compound & case & functional & remark & result \\
\hline
zinc blende ZnO with Li on 16.7% of the cation sites and Ga on 16.7% of the cation sites & stress-free, one quasi-random Zn32Li8Ga8O48 cell & r2SCAN+rVV10 & not checked against measurements & a-axis lattice constant 4.497 Å \\
perovskite-type BaTiO$_3$ in which lanthanum replaces 2 of the barium atoms and gallium replaces 2 of the titanium atoms in 8 formula units & Cm structure, one quasi-random supercell, no external stress, pseudo-cubic axes a, b, c from shortest to longest & DFT (PBEsol) & not checked against measurements & a-axis lattice constant 3.942 Å; lattice parameter b 3.961 Å; length of lattice vector c 3.961 Å; cell volume per formula unit 61.86 Å³; average cation–anion–cation bond angle between linked octahedra 174.3 °; largest deviation of α, β or γ from 90° 0.1 ° \\
layered hexagonal (held flat) Al$_{0.75}$Sc$_{0.25}$N with As on 8.33% of the anion sites & fully relaxed, single Al$_{36}$Sc$_{12}$N$_{44}$As$_4$ SQS & r2SCAN+rVV10 & not checked against measurements & a-axis lattice constant 3.450 Å; unit-cell dimension along the c axis 4.445 Å \\
rutile-type TiO$_2$ with 2 substitutional Ga on the Ti sublattice and 1 vacancy on the O sublattice per 8-formula-unit cell & (110) film commensurately strained to a MoO$_2$ substrate, minimum-energy configuration among those examined, P1, ideal rutile axes ordered a ≤ b & DFT (PBEsol) & not checked against measurements; for one orientation of the dopants; the film keeps a shear from its dopants' order & a-axis lattice constant 4.770 Å; lattice parameter b 4.783 Å; length of lattice vector c 2.774 Å \\
layered hexagonal phase of AlN containing magnesium at 37.5% and tungsten at 12.5% of the cation sites, constrained to stay flat & fully relaxed, single Al$_{24}$Mg$_{18}$W$_6$N$_{48}$ SQS & r2SCAN meta-GGA & not checked against measurements & a-axis lattice constant 3.428 Å; unit-cell dimension along the c axis 4.280 Å \\
zinc blende GaN co-doped with 4.17% Zn and 4.17% Ge on the cation sites & fully relaxed, single Ga$_{44}$Zn$_2$Ge$_2$N$_{48}$ SQS & r2SCAN+rVV10 & not checked against measurements & a-axis lattice constant 4.491 Å \\
cation–anion codoped Pca2₁ ZrO$_2$ (Al on 6.25% of cation sites, H on 3.12% of anion sites) & fully relaxed, single Zr$_{30}$Al$_2$O$_{62}$H$_2$ SQS & r2SCAN meta-GGA & not checked against measurements & a-axis lattice constant 5.285 Å; lattice constant b 5.044 Å; unit-cell dimension along the c axis 5.059 Å \\
layered hexagonal AlN with Si donors on 6.25% of the cation sublattice and compensating metal-site vacancies on 2.08% of it, flat layers imposed & lattice-matched in plane to wurtzite (0001), biaxially strained by -1%, one SQS supercell (Al$_{44}$Si$_3$N$_{48}$) & DFT-LDA & not checked against measurements & a-axis lattice constant 3.049 Å; unit-cell dimension along the c axis 4.431 Å \\
planar-constrained hexagonal h-ZnO with 25% of the cations replaced by Ca & lattice-matched in plane to wurtzite (0001), biaxially strained by +1%, one SQS supercell (Zn$_{36}$Ca$_{12}$O$_{48}$) & DFT (PBEsol) & not checked against measurements & a-axis lattice constant 3.399 Å; unit-cell dimension along the c axis 4.830 Å \\
Ca-site co-substituted CaTiO$_3$ perovskite (1 Bi + 1 Li, 8-f.u. cell) & most stable of the arrangements considered, mechanically free, symmetry Pm, pseudocubic a, b, c from shortest to longest & DFT (PBEsol) & not checked against measurements & a-axis lattice constant 3.795 Å; lattice parameter b 3.800 Å; length of lattice vector c 3.839 Å; cell volume per formula unit 55.34 Å³ \\
rs-GaN with 4.17 cation% Cr & fully relaxed, single Ga$_{46}$Cr$_2$N$_{48}$ SQS & DFT (PBEsol) & not checked against measurements & a-axis lattice constant 4.217 Å \\
zinc blende Al0.75Sc0.25N with As on 4.17% of the anion sites & stress-free, one quasi-random Al36Sc12N46As2 cell & r2SCAN meta-GGA & not checked against measurements & a-axis lattice constant 4.546 Å \\
layered hexagonal (flat-constrained) Al$_{0.75}$Sc$_{0.25}$N anion-doped with O on 6.25% of anion sites and charge-compensated by vacancies on 2.08% of cation sites & lattice-matched in plane to wurtzite (0001), biaxially strained by -2%, one SQS supercell (Al$_{35}$Sc$_{12}$N$_{45}$O$_3$) & r2SCAN+rVV10 & not checked against measurements & a-axis lattice constant 3.157 Å; unit-cell dimension along the c axis 4.580 Å \\
rock-salt MgO co-substituted with 2 B at Mg sites and 2 N at O sites in 16 formula units & lowest arrangement found, stress-free, space group Cc, pseudocubic axes a ≤ b ≤ c & DFT-LDA & not checked against measurements; the rock-salt cell is probably only metastable & a-axis lattice constant 4.168 Å; lattice parameter b 4.187 Å; length of lattice vector c 4.189 Å; cell volume per formula unit 18.28 Å³; largest deviation of α, β or γ from 90° 0.7 ° \\
rock salt AlN with Ga on 4.17% of the cation sites and Lu on 4.17% of the cation sites & stress-free, one quasi-random Al44Ga2Lu2N48 cell & r2SCAN meta-GGA & not checked against measurements & a-axis lattice constant 4.087 Å \\
layered hexagonal phase of AlN containing boron at 8.33% and gadolinium at 8.33% of the cation sites, constrained to stay flat & fully relaxed, single Al$_{40}$B$_4$Gd$_4$N$_{48}$ SQS & r2SCAN meta-GGA & not checked against measurements & a-axis lattice constant 3.315 Å; unit-cell dimension along the c axis 4.332 Å \\
layered hexagonal (held flat) GaN with Mg on 8.33% of the cation sites and Ti on 8.33% of the cation sites & clamped to the wurtzite phase's (0001) plane at -2% biaxial strain, one quasi-random Ga40Mg4Ti4N48 cell & r2SCAN+rVV10 & not checked against measurements & a-axis lattice constant 3.140 Å; unit-cell dimension along the c axis 5.134 Å \\
non-centrosymmetric orthorhombic Pca21 HfO$_2$ with Se on 1.56% of the anion positions & no applied stress or strain, modeled with a Hf$_{32}$O$_{63}$Se cell & r2SCAN meta-GGA & not checked against measurements & a-axis lattice constant 5.269 Å; lattice constant b 5.056 Å; unit-cell dimension along the c axis 5.073 Å \\
rutile TiO2 with 1 Sc for Ti and 1 Sb for Ti in 16 formula units & lowest arrangement found, stress-free, space group Fmmm, the ideal rutile cell's axes a ≤ b & DFT-LDA & not checked against measurements & a-axis lattice constant 4.570 Å; lattice parameter b 4.570 Å; length of lattice vector c 2.949 Å; cell volume per formula unit 30.81 Å³ \\
polar Pca2₁ phase of HfO$_2$ with 6.25 cat.% Ag and compensating vacancies on 4.69% of O sites & fully relaxed, single Hf$_{30}$Ag$_2$O$_{61}$ SQS & DFT (PBEsol) & not checked against measurements & a-axis lattice constant 5.219 Å; lattice constant b 5.023 Å; unit-cell dimension along the c axis 5.079 Å \\
zinc blende GaN co-doped with 4.17% Be and 4.17% Sn on the cation sites & fully relaxed, single Ga$_{44}$Be$_2$Sn$_2$N$_{48}$ SQS & r2SCAN+rVV10 & not checked against measurements & a-axis lattice constant 4.489 Å \\
cation-deficient rocksalt Zn$_{0.67}$Mg$_{0.33}$O with 4.17% Ga and 2.08% compensating vacancies on the cation sublattice & fully relaxed, single Zn$_{29}$Mg$_{16}$Ga$_2$O$_{48}$ SQS & DFT-LDA & not checked against measurements & a-axis lattice constant 4.192 Å \\
co-substituted layered hexagonal Al$_{0.75}$Sc$_{0.25}$N (no buckling allowed) with Ca at a cation fraction of 2.08% and O at an anion fraction of 2.08% & fully relaxed, single Al$_{35}$Sc$_{12}$CaN$_{47}$O SQS & DFT (PBEsol) & not checked against measurements & a-axis lattice constant 3.413 Å; unit-cell dimension along the c axis 4.258 Å \\
anatase TiO2 with 1 Mg for Ti and 2 Sb for Ti in 16 formula units & lowest arrangement found, stress-free, space group C2, the ideal anatase cell's axes a ≤ b & DFT-LDA & not checked against measurements & a-axis lattice constant 3.769 Å; lattice parameter b 3.769 Å; length of lattice vector c 9.576 Å; cell volume per formula unit 34.01 Å³ \\
cation–anion codoped Pca2₁ ZrO$_2$ (Y on 6.25% of cation sites, Cl on 3.12% of anion sites) & fully relaxed, single Zr$_{30}$Y$_2$O$_{62}$Cl$_2$ SQS & r2SCAN+rVV10 & not checked against measurements & a-axis lattice constant 5.313 Å; lattice constant b 5.113 Å; unit-cell dimension along the c axis 5.123 Å \\
perovskite-type SrTiO$_3$ in which calcium replaces 6 of the strontium atoms and hafnium replaces 6 of the titanium atoms in 8 formula units & single quasirandom supercell with P1 symmetry at zero stress, pseudocubic axes a, b, c from shortest to longest & DFT-LDA & not checked against measurements & a-axis lattice constant 3.913 Å; lattice parameter b 3.921 Å; length of lattice vector c 3.944 Å; cell volume per formula unit 60.48 Å³ \\
SrZrO$_3$ perovskite with 2 Bi on Sr sites and 1 strontium vacancy per 8 f.u. & most stable of the arrangements considered, mechanically free, symmetry Pm, pseudocubic a, b, c from shortest to longest & DFT-LDA & not checked against measurements & a-axis lattice constant 4.042 Å; lattice parameter b 4.043 Å; length of lattice vector c 4.067 Å; cell volume per formula unit 66.46 Å³; average cation–anion–cation bond angle between linked octahedra 153.1 °; largest deviation of α, β or γ from 90° 0.3 ° \\
rs-ZnO with 4.17 cation% Co & fully relaxed, single Zn$_{46}$Co$_2$O$_{48}$ SQS & r2SCAN meta-GGA & not checked against measurements & a-axis lattice constant 4.266 Å \\
zinc blende Al$_{0.67}$Sc$_{0.33}$N co-doped with 4.17% Zn and 4.17% Hf on the cation sites & fully relaxed, single Al$_{28}$Sc$_{16}$Hf$_2$Zn$_2$N$_{48}$ SQS & r2SCAN+rVV10 & not checked against measurements & a-axis lattice constant 4.562 Å \\
w-ZnS:Cd with Cd at 16.7% of cation sites & fully relaxed, single Zn$_{40}$Cd$_8$S$_{48}$ SQS & DFT-LDA & not checked against measurements & a-axis lattice constant 3.793 Å; unit-cell dimension along the c axis 6.223 Å \\
Al$_{0.75}$Sc$_{0.25}$N in the NaCl (B1) structure containing 4.17% magnesium and 4.17% zirconium on the metal sites & fully relaxed, single Al$_{32}$Sc$_{12}$Zr$_2$Mg$_2$N$_{48}$ SQS & r2SCAN+rVV10 & not checked against measurements & a-axis lattice constant 4.211 Å \\
oxygen-deficient, aluminum-doped ZrO$_2$ in the polar Pca21 structure (compensating vacancies on 3.12% of O sites, dopants on 12.5% of cation sites and filling adjacent cation layers one by one along the c axis) & no applied stress or strain, modeled with a Zr$_{28}$Al$_4$O$_{62}$ cell & DFT (PBEsol) & not checked against measurements; the polar phase is strongly distorted & a-axis lattice constant 5.235 Å; lattice constant b 5.026 Å; unit-cell dimension along the c axis 5.038 Å \\